Simulation summary

DFT (PBE) gives trigonal Nb4CN3 (P3m1) (biaxial ε∥ = -2.25%, (0001) plane) a density of states within about 0.2 eV of the Fermi level of 0.333 states/eV per atom, an energy relative to the unstrained cell of 12.81 meV/atom and a mean in-plane stress, positive in tension of -7.102 GPa.

DFT (PBE) gives δ2-MoN (+2% strain applied along the [1-100] axis) (remark: doubtful: the k-mesh, or the interpolation on it, may be too coarse) a density of states within about 0.2 eV of the Fermi level of 0.483 states/eV per atom and a mean Fermi velocity of 6.697 10⁵ m/s.

DFT (PBEsol) gives rutile VO2 (P42/mnm) (at 2.5 GPa) a density of states within about 0.2 eV of the Fermi level of 0.838 states/eV per atom.

DFT (LDA) predicts that Si2CGe (Pmm2) has a density of states within about 0.2 eV of the Fermi level of 0.094 states/eV per atom.